* Na2ScBiSe2S2 (P2/m), +1.5% biaxial strain in the (001) plane, other dimensions held: HSE mean distance to the nearest neighbour 2.776 Å, shortest distance from Se to its first shell of neighbours 2.764 Å, longest distance from Se to its first shell of neighbours 3.011 Å
* Ti4NbCu3 (No. 123): GGA-PBEsol density of states within about 0.2 eV of the Fermi level 1.141 states/eV per atom, spin polarisation near the Fermi level 1.06 %, largest spin moment on one atom 0.588 μB
* Fe4CoRh (No. 216): SevenNet-l3i5 (machine-learned potential) formation energy 0.01 eV per atom
* InAl5As4P2 (No. 156), at a pressure of 6 GPa: GGA-PBEsol median energy of the optical transitions 4.485 eV
* Li2NiBr5 (No. 8), under biaxial strain of +1.6% in the (010) plane, other dimensions fixed: HSE12 magnetic moment 0.00 μB per atom
* PdRu6Sn4 (No. 156): GAM magnetic moment 0.27 μB per atom
* Zn4SeSTe2 (No. 42): PET-OMat-S (machine-learned potential) volume 25.6 Å³ per atom
* tetrachloromethane (CCl4) (No. 15), at a pressure of 8 GPa: HSE06+BSE binding energy of the lowest direct exciton 1.528 eV, refractive index at 589 nm with excitons 1.994